A full inhibitor layer of trichloro(propyl)silane (bound by Si(nPr)Cl3 → SiC3H7Cl2* + Cl*) on bare Cu(111) (1.48 nm² cell, 2.0 molecules per nm²) was studied in r2SCAN+rVV10, where its widest opening diameter with the most weakly bound molecule removed equals 4.2 Å, its fraction of surface area covered by the molecules' vdW spheres equals 0.93, its maximum pinhole diameter equals 1.0 Å and its mean height of the topmost atoms of the molecules above the surface equals 5.7 Å.
A full inhibitor layer of bis(dimethylamino)dimethylsilane (bound by SiMe2(NMe2)2 → SiC4H12N* + C2H6N*) on bare W(110) (1.48 nm² cell, 1.3 molecules per nm²) was studied in r2SCAN+rVV10, where its widest opening diameter with the most weakly bound molecule removed equals 6.2 Å, its fraction of surface area covered by the molecules' vdW spheres equals 0.83, its maximum pinhole diameter equals 2.0 Å and its mean height of the topmost atoms of the molecules above the surface equals 4.6 Å.
Within r2SCAN+rVV10, a full inhibitor layer of acetic acid (bound by AcOH + OH* → C2H3O2* + H2O) on a-Al₂O₃ with a surface OH coverage of 7.2 per nm² (1.11 nm² supercell, coverage of 5.4 molecules/nm²) (remark: one patch of a glass that a learned potential made; the full layer is unfavourable at 200 °C and 100 Pa; the slab has a lower form) is found to have a widest opening diameter with the most weakly bound molecule removed of 3.0 Å, a fraction of surface area covered by the molecules' vdW spheres of 0.86, a maximum pinhole diameter of 1.9 Å and a mean height of the topmost atoms of the molecules above the surface of 2.7 Å.
Within r2SCAN+rVV10, a full inhibitor layer of (dimethylamino)trimethylsilane (bound by SiMe3(NMe2) + H* → SiC3H9* + C2H7N) on a-HfO₂ with a surface OH coverage of 6.7 per nm² (1.19 nm² supercell, coverage of 2.5 molecules/nm²) (remark: one patch of a glass that a learned potential made; sensitive to the site) is found to have a widest opening diameter with the most weakly bound molecule removed of 5.1 Å, a fraction of surface area covered by the molecules' vdW spheres of 0.76, a maximum pinhole diameter of 3.5 Å and a mean height of the topmost atoms of the molecules above the surface of 3.5 Å.
A full inhibitor layer of methoxytrimethylsilane (bound by SiMe3(OMe) + H* → SiC3H9* + CH4O) on a-SiO₂ with a surface OH coverage of 4.1 per nm² (1.45 nm² supercell, coverage of 2.8 molecules/nm²) was studied in r2SCAN+rVV10 (remark: one patch of a glass that a learned potential made; the slab has a lower form; this layer may not form), where its widest opening diameter with the most weakly bound molecule removed equals 5.1 Å, its fraction of surface area covered by the molecules' vdW spheres equals 0.79, its maximum pinhole diameter equals 3.2 Å and its mean height of the topmost atoms of the molecules above the surface equals 3.1 Å.